- LuMoO4 in No. 15: PET-OMat-S (machine-learned potential) incompressibility 158 GPa
- InGa4PAs4 in R3m: PET-OMAD-S (machine-learned potential) incompressibility 63 GPa
- La4Pd5In in P4/mmm: DFT (r2SCAN) incompressibility 78 GPa
- CeFN in No. 166: DFT (r2SCAN) incompressibility 136 GPa